Q: What does r2SCAN+rVV10 give for orthorhombic BaSrRhAs in No. 38?
A: The states at the Fermi level per eV per atom of its element (Ba 5d) is 0.11, the states at the Fermi level per eV per atom of its element (Sr 4d) is 0.060, the states at the Fermi level per eV per atom of its element (Rh 4d) is 0.11, the states at the Fermi level per eV per atom of its element (As 4s) is 0.00 and the states at the Fermi level per eV per atom of its element (As 4p) is 0.052.

Q: What does DFT (r2SCAN) give for rhombohedral V5Zn2C3 in No. 166?
A: The states at the Fermi level per eV per atom of its element (V 3d) is 0.86, the states at the Fermi level per eV per atom of its element (Zn 3d) is 0.021 and the states at the Fermi level per eV per atom of its element (C 2p) is 0.044.

Task: estimate the r2SCAN+rVV10 result for monoclinic Ag2(SO4)F in No. 5.
Answer: states at the Fermi level per eV per atom of its element (Ag 4d) 1.34, states at the Fermi level per eV per atom of its element (S 3p) 0.016, states at the Fermi level per eV per atom of its element (O 2p) 0.36 and states at the Fermi level per eV per atom of its element (F 2p) 0.69

Task: estimate the DFT (r2SCAN) result for orthorhombic Nb14WPt in No. 65.
Answer: states at the Fermi level per eV per atom of its element (Nb 4d) 0.83, states at the Fermi level per eV per atom of its element (W 5d) 0.46 and states at the Fermi level per eV per atom of its element (Pt 5d) 0.24

Q: What does DFT (r2SCAN) give for tetragonal LaAgAl5 in No. 123?
A: The states at the Fermi level per eV per atom of its element (La 5d) is 0.40, the states at the Fermi level per eV per atom of its element (La 4f) is 0.14, the states at the Fermi level per eV per atom of its element (Ag 4d) is 0.081 and the states at the Fermi level per eV per atom of its element (Al 3p) is 0.25.

Q: What does DFT (r2SCAN) give for tetragonal LaRuSiN in No. 129?
A: The states at the Fermi level per eV per atom of its element (La 5d) is 0.19, the states at the Fermi level per eV per atom of its element (La 4f) is 0.028, the states at the Fermi level per eV per atom of its element (Ru 4d) is 0.52, the states at the Fermi level per eV per atom of its element (Si 3p) is 0.075 and the states at the Fermi level per eV per atom of its element (N 2p) is 0.033.

Q: What does DFT (r2SCAN) give for monoclinic Tb4Fe3B6 in No. 12?
A: The states at the Fermi level per eV per atom of its element (Tb 5d) is 0.30, the states at the Fermi level per eV per atom of its element (Fe 3d) is 0.53 and the states at the Fermi level per eV per atom of its element (B 2p) is 0.072.

Q: What does DFT (r2SCAN) give for hexagonal CuIn in No. 191?
A: The states at the Fermi level per eV per atom of its element (Cu 3d) is 0.10, the states at the Fermi level per eV per atom of its element (In 5s) is 0.083 and the states at the Fermi level per eV per atom of its element (In 5p) is 0.38.

Task: estimate the r2SCAN+rVV10 result for monoclinic La6BiSb3Te2 in No. 12.
Answer: states at the Fermi level per eV per atom of its element (La 5d) 0.57, states at the Fermi level per eV per atom of its element (La 4f) 0.089, states at the Fermi level per eV per atom of its element (Bi 6s) 0.002, states at the Fermi level per eV per atom of its element (Bi 6p) 0.094, states at the Fermi level per eV per atom of its element (Sb 5s) 0.002 and states at the Fermi level per eV per atom of its element (Sb 5p) 0.075

Task: estimate the DFT (r2SCAN) result for hexagonal CaAu6Zn4 in No. 187.
Answer: states at the Fermi level per eV per atom of its element (Ca 3d) 0.58, states at the Fermi level per eV per atom of its element (Au 5d) 0.076 and states at the Fermi level per eV per atom of its element (Zn 3d) 0.007

Q: What does DFT (r2SCAN) give for hexagonal Mg4Al5 in No. 194?
A: The states at the Fermi level per eV per atom of its element (Al 3p) is 0.34.

Task: estimate the r2SCAN+rVV10 result for K3U3GeS8 in R-3m.
Answer: states at the Fermi level per eV per atom of its element (U 6d) 0.16, states at the Fermi level per eV per atom of its element (U 5f) 0.90, states at the Fermi level per eV per atom of its element (Ge 4s) 0.00, states at the Fermi level per eV per atom of its element (Ge 4p) 0.003 and states at the Fermi level per eV per atom of its element (S 3p) 0.042

Task: estimate the DFT (r2SCAN) result for tetragonal Mn3Al in No. 139.
Answer: states at the Fermi level per eV per atom of its element (Mn 3d) 0.60 and states at the Fermi level per eV per atom of its element (Al 3p) 0.20

Task: estimate the DFT (r2SCAN) result for hexagonal Y2Pt7Al12 in No. 174.
Answer: states at the Fermi level per eV per atom of its element (Y 4d) 0.38, states at the Fermi level per eV per atom of its element (Pt 5d) 0.11 and states at the Fermi level per eV per atom of its element (Al 3p) 0.15

Q: What does DFT (r2SCAN) give for YMn8Fe4 in Cm?
A: The states at the Fermi level per eV per atom of its element (Y 4d) is 0.65, the states at the Fermi level per eV per atom of its element (Mn 3d) is 0.52 and the states at the Fermi level per eV per atom of its element (Fe 3d) is 0.71.

Q: What does DFT (r2SCAN) give for tetragonal LaPt2AuSi in No. 129?
A: The states at the Fermi level per eV per atom of its element (La 5d) is 0.56, the states at the Fermi level per eV per atom of its element (La 4f) is 0.081, the states at the Fermi level per eV per atom of its element (Pt 5d) is 0.29, the states at the Fermi level per eV per atom of its element (Au 5d) is 0.11 and the states at the Fermi level per eV per atom of its element (Si 3p) is 0.34.

Q: What does DFT (r2SCAN) give for tetragonal Ba2SrAg3O6 in No. 123?
A: The states at the Fermi level per eV per atom of its element (Ag 4d) is 0.37, the states at the Fermi level per eV per atom of its element (Ba 5d) is 0.043, the states at the Fermi level per eV per atom of its element (Sr 4d) is 0.004 and the states at the Fermi level per eV per atom of its element (O 2p) is 0.52.

Q: What does DFT (r2SCAN) give for monoclinic Sc3MnSi3 in No. 12?
A: The states at the Fermi level per eV per atom of its element (Sc 3d) is 0.79, the states at the Fermi level per eV per atom of its element (Mn 3d) is 0.64 and the states at the Fermi level per eV per atom of its element (Si 3p) is 0.18.

Q: What does DFT (r2SCAN) give for tetragonal Ta3Nb4Ru in No. 123?
A: The states at the Fermi level per eV per atom of its element (Ta 5d) is 0.83, the states at the Fermi level per eV per atom of its element (Nb 4d) is 0.82 and the states at the Fermi level per eV per atom of its element (Ru 4d) is 0.47.

Task: estimate the DFT (r2SCAN) result for cubic TiCu4In in No. 216.
Answer: states at the Fermi level per eV per atom of its element (Ti 3d) 2.17, states at the Fermi level per eV per atom of its element (Cu 3d) 0.10, states at the Fermi level per eV per atom of its element (In 5s) 0.017 and states at the Fermi level per eV per atom of its element (In 5p) 0.20

Task: estimate the r2SCAN+U result for Sr2FeHfO6 in P4/mmm.
Answer: states at the Fermi level per eV per atom of its element (Sr 4d) 0.001, states at the Fermi level per eV per atom of its element (Fe 3d) 0.14, states at the Fermi level per eV per atom of its element (Hf 5d) 0.012 and states at the Fermi level per eV per atom of its element (O 2p) 0.078

Q: What does DFT (r2SCAN) give for tetragonal Mg2HfSn in No. 123?
A: The states at the Fermi level per eV per atom of its element (Hf 5d) is 1.08, the states at the Fermi level per eV per atom of its element (Sn 5s) is 0.019 and the states at the Fermi level per eV per atom of its element (Sn 5p) is 0.22.

Q: What does DFT (r2SCAN) give for Y3Ir2Pd in P4/mmm?
A: The states at the Fermi level per eV per atom of its element (Y 4d) is 0.30, the states at the Fermi level per eV per atom of its element (Ir 5d) is 0.36 and the states at the Fermi level per eV per atom of its element (Pd 4d) is 0.12.

Q: What does DFT (r2SCAN) give for tetragonal LaPd4Se2 in No. 136?
A: The states at the Fermi level per eV per atom of its element (La 5d) is 0.26, the states at the Fermi level per eV per atom of its element (La 4f) is 0.068, the states at the Fermi level per eV per atom of its element (Pd 4d) is 0.56 and the states at the Fermi level per eV per atom of its element (Se 4p) is 0.37.